Task: estimate the PBE+D3(BJ) result for triclinic Se2S7 (space group P1) (remark: doubtful: the cell and its end members may not have kept one structure).
Answer: ΔE_mix vs. P3221 Se and P3221 S 18.29 meV atom⁻¹

Task: estimate the r2SCAN+rVV10 result for SeS2 (space group C2) (remark: doubtful: the cell and its end members may not have kept one structure).
Answer: ΔE_mix vs. P3221 Se and P3221 S 21.14 meV atom⁻¹

Q: What does LDA give for monoclinic SeS5 (space group C2) (remark: doubtful: the cell and its end members may not have kept one structure)?
A: The ΔE_mix vs. P3221 Se and P3221 S is 14.16 meV atom⁻¹.